DFT results

We ran r2SCAN+rVV10 on a Si atom (in Cl3Si; bonded to 3 Cl, and to 3 Pd of the surface) of reacted SiCl4 (split into Cl3Si (on Pd) and Cl (on Pd)) on bare Pd(111) (coverage 0.95 per nm²) (remark: other products may be lower) and found that its min. Si-Cl bond distance is 2.10 angstrom, its d_max(Si–Cl) is 2.20 angstrom, its shortest Si–Pd bond length to the surface is 2.39 angstrom, its d_max(Si–Pd) to the surface is 2.44 angstrom and its height h above the top non-H atom of the adsorbate-free slab is 1.8 angstrom.